Simulation summary

Task: estimate the r2SCAN+rVV10//rev-vdW-DF2 result for Me-amd adsorbed on Ru(10-15) precovered with 17.7 Si per nm² (1.69 nm² cell, Me-amd: N,N'-dimethylacetamidinate) (remark: the same calculation in rev-vdW-DF2 missed its lab check on clean surfaces; the surface itself rearranges; the layer rearranges into a lower form than its reference; the layer is metastable; the clean surface's cell may differ in width).
Answer: adsorption energy difference from the bare surface (positive if weaker) 0.45 eV

Q: What does rev-vdW-DF2 give for O* on Mo(321) with 7.8 pre-adsorbed O* per nm² (supercell area of 1.67 nm²) (remark: this method missed its lab check on clean surfaces; the layer rearranges into a higher form than its reference, and a lower one may exist; the clean surface's cell may differ in width)?
A: The adsorption energy difference from the bare surface (positive if weaker) is 0.35 eV.

Q: What does rev-vdW-DF2 give for RhCp(CO)2 adsorbed on Rh(211) precovered with 11.2 H per nm² (supercell area of 1.78 nm²) (remark: this method missed its lab check on clean surfaces; an adsorbate's ring lies on the surface, and has nearly left its metal; a bond is so stretched that an adsorbate may be little more than its pieces; it may split as it lands)?
A: The adsorption energy difference from the bare surface (positive if weaker) is 1.12 eV.

Task: estimate the optB88-vdW//rev-vdW-DF2 result for (CH3)3CNH2 on acac-precovered Ir(111) (3.1 acac/nm²) (1.61 nm² cell, acac: acetylacetonate) (remark: the same calculation in rev-vdW-DF2 missed its lab check on clean surfaces; the layer rearranges into a higher form than its reference, and a lower one may exist; the layer has a lower arrangement that the search missed; the search may have missed a lower arrangement of the layer; the clean surface's cell may differ in width).
Answer: adsorption energy difference from the bare surface (positive if weaker) 1.18 eV

Task: estimate the RPBE//rev-vdW-DF2 result for SiH3SiH2 adsorbed on Si-terminated tetragonal MoSi2(112) precovered with 3.6 (Cp) per nm² (supercell area of 1.65 nm²) (remark: the same calculation in rev-vdW-DF2 missed its lab check on clean surfaces; the search may have missed a lower arrangement of the layer; the clean surface's cell may differ in width).
Answer: adsorption energy difference from the bare surface (positive if weaker) 1.65 eV

Q: What does rev-vdW-DF2 give for SiH2I2 on Ni/Si-terminated NiSi(111) in the presence of preadsorbed CH2CHCH2 (1.7 × 10¹⁴ cm⁻²) (supercell area of 1.16 nm²) (remark: this method missed its lab check on clean surfaces; an adsorbed state may be short-lived; it may split as it lands; it binds differently on the clean surface)?
A: The adsorption energy difference from the bare surface (positive if weaker) is 0.04 eV.